Computed values

DFT-LDA run on TiO2:Ge (rutile, 1 Ge_Ti in 8 f.u.), (101) film clamped to the lattice of IrO2, space group P-1, the ideal rutile cell's axes (remark: the same calculation in PBEsol on the r2SCAN+rVV10 structure missed its lab check) finished: optical dielectric constant along the a axis = 7.09, clamped-ion permittivity along the b axis = 6.87, optical permittivity ε_∞ along c = 8.23
PBEsol on r²SCAN+rVV10 geometries run on rutile TiO2 supercell (8 formula units) containing 1 oxygen vacancy and 2 Al substituting for Ti, lowest arrangement found, stress-free, space group Cm, the ideal rutile cell's axes a ≤ b (remark: this method missed its lab check; a lower form of the rutile cell exists) finished: optical dielectric constant along the a axis = 5.57, clamped-ion permittivity along the b axis = 5.57, optical permittivity ε_∞ along c = 6.51